DFT results

r²SCAN+rVV10 gives a surface Ru atom (bonded to 2 H and 9 Ru; 1.2 Å below the adsorbate-free surface's top heavy atom) beside intact adsorbed H2 on O(2×2)/Ru(0001) surface with hcp-site O at 1/4 ML coverage (coverage 0.99 per nm²) (remark: partly dissociated, with a bond stretched by over 18%) a bond length d(Ru-H) of 1.75 Å, a smallest bonded Ru–Ru distance of 2.60 Å and a longest Ru–Ru bond length of 2.72 Å.
r²SCAN+rVV10 predicts that a surface Ru atom (bonded to H, 6 Al and 4 Ru, and to Si of the adsorbate; 0.1 Å above the adsorbate-free surface's top heavy atom; one of 2 alike) beside reacted trisilylamine (split into H4NSi3 (on Al and Ru) and 5 × H (on Ru)) on bare RuAl(110) (coverage 1.00 per nm²) (remark: other products may be lower) has a bond length d(Ru-H) of 1.78 Å, a shortest Ru–Al bond of 2.51 Å, a longest Ru–Al bond length of 2.66 Å, a smallest bonded Ru–Ru distance of 2.96 Å, a longest Ru–Ru bond length of 3.11 Å and a d(Ru–Si_ads) of 2.42 Å.